First-principles data

At the DFT-LDA level, In3AlP3Sb [Cm] (on the lattice of Ga3AlP3Sb) shows a calculated minimum direct band gap of 0.464 eV.